Compound	Symmetry	Case	Method	Remark	Result
trigonal Nb4V2Mo3	P-3m1, no. 164	(11-20) surface, 6.7-Å-thick slab	DFT (PBEsol)	-	vacuum work function 4.70 eV
tetragonal PdCuSn	I4/mmm, no. 139	-	PET-MAD-S 1.6 (machine-learned potential)	-	elastic tensor component C44 38.95 GPa; νH 0.358; longitudinal sound velocity vl (polycrystalline) 4.053 km/s; polycrystalline shear wave velocity 1.906 km/s; Debye temperature from elastic constants 249.6 K
rhombohedral Zr3V2C5	R-3m, no. 166	neutral Zr vacancy (site 1 of 2), 40-atom host supercell, chemical potentials taken from the elemental phases	mBEEF	doubtful: it includes the strain energy of another functional's geometry	defect formation energy 8.02 eV
YNi2In	P63/mmc	(10-10) surface, 7.5 Å film	HSE12s	-	theoretical band gap Eg 0.00 eV
orthorhombic HfZr2CoNi2Al3	Amm2, no. 38	-	HISS	-	theoretical band gap Eg 0.00 eV
tetragonal Hf5SnSb2	I4/mcm, no. 140	(101) surface, 10.0-Å-thick slab	vdW-DF-C09	-	vacuum work function 3.72 eV
rhombohedral Hf2CoNiSi2	R3m, no. 160	neutral Ni on the Si site (next to 3 Co and 1 Ni), 24-atom host supercell, chemical potentials taken from the elemental phases	hybrid DFT (HSE06)	doubtful: it includes the strain energy of another functional's geometry	defect formation energy 1.99 eV
monoclinic BaAg12	C2/m, no. 12	neutral Ag vacancy (site 1 of 3), 26-atom simulation cell, Ba-rich chemical potentials	rev-vdW-DF2	doubtful: it includes the strain energy of another functional's geometry	defect formation energy 0.75 eV